tetragonal Ti2FeIr2CuGa2 in P-4m2, -0.5% biaxial strain in the (001) plane; AM05; calculated band gap: 0.00 eV
WGaBr6 in F-43m, on the lattice of WGaCl6; HSE06; calculated band gap: 0.00 eV
rhombohedral PtNi2In4 in R-3m, +1.5% uniaxial strain along [0001]; mBEEF; calculated band gap: 0.00 eV
trigonal Hf4SnS4Se6 in P3m1, +1% uniaxial strain along [1-100]; HSE06; calculated band gap: 1.01 eV
tetragonal Au3Al in I4/mcm; r²SCAN; calculated band gap: 0.00 eV
NbIrSi in Pnma, on the lattice of ZrIrSi; PBEsol; calculated band gap: 0.00 eV
orthorhombic GaSBr in Amm2; HSEsol; calculated band gap: 3.33 eV
tetragonal Ga2Al2NAs3 in P-4m2, +1.5% biaxial strain in the (001) plane; HSE06; calculated band gap: 1.30 eV
cubic ZrPdAuIn in F-43m, +2% biaxial strain in the (111) plane, other dimensions held; r²SCAN-L; calculated band gap: 0.00 eV
Ga4Te2SeS in Pm; Hartree-Fock; calculated band gap: 6.67 eV
orthorhombic GeSi2O6 in C222, -0.8% biaxial strain in the (001) plane; HSE06@PBE; calculated band gap: 6.66 eV
tetragonal Ba2FeTaO6 (barium iron tantalate) in P4/mmm, on the lattice of Sr2FeTaO6; TPSS; calculated band gap: 0.00 eV